DFT results

formula & space group & functional & net spin moment [μB per atom] \\
\hline
RbKIBr & R3m & PBE & 0.0 \\
Sr2Fe2O5 & No. 46 & r2SCAN+rVV10 & 0.0 \\
MgRh2Be4 & No. 139 & PBE & 0.0 \\
YTaN2 & P63/mmc & r2SCAN & 0.0 \\
Ta2GaC MAX phase & - & r2SCAN & 0.0 \\
ReCl4 & C2 & r2SCAN+rVV10 & 0.0 \\
Y6CoI11 & No. 2 & r2SCAN+U+rVV10 & 0.0 \\
NbCoP & No. 62 & r2SCAN & 0.3 \\
CsRbSe & P41 & r2SCAN+rVV10 & 0.0 \\
Na2PtPb4 & P4/mmm & r2SCAN & 0.0 \\
RbPt2S3 & No. 166 & r2SCAN+rVV10 & 0.0 \\
MnTcO3 & R3c & r2SCAN & 0.0 \\